DFT results

DFT-r2SCAN run on hexagonal close-packed Lu finished: a = 3.505 Å, length of lattice vector c = 5.451 Å, D_calc = 10.02 g/cm3, average distance from each atom to its closest neighbor = 3.394 Å, d_min(Lu–first shell) = 3.394 Å, maximum first-shell bond length around lutetium = 3.505 Å; vs expt.: a = 3.51, c = 5.56 Å (hexagonal), density = 9.84 g/cm³ (hexagonal, 298 K)
DFT-r2SCAN run on Hg₃TeSe₂ (space group Cmc2₁), uniaxial strain ε = -2% along [001] finished: a = 13.48 Å, b = 7.771 Å, length of lattice vector c = 7.180 Å, D_calc = 7.833 g/cm3, average distance from each atom to its closest neighbor = 2.707 Å, d_min(Se–first shell) = 2.684 Å
DFT-r2SCAN run on Pt₂In (space group P6₃/mmc), under 5 GPa pressure finished: a = 4.514 Å, length of lattice vector c = 5.609 Å, D_calc = 16.95 g/cm3, average distance from each atom to its closest neighbor = 2.672 Å, d_min(In–first shell) = 2.606 Å, maximum first-shell bond length around indium = 2.959 Å
DFT-r2SCAN run on PbCd2SeTe2 (space group P3m1) finished: a = 4.526 Å, length of lattice vector c = 12.30 Å, D_calc = 5.829 g/cm3, average distance from each atom to its closest neighbor = 2.829 Å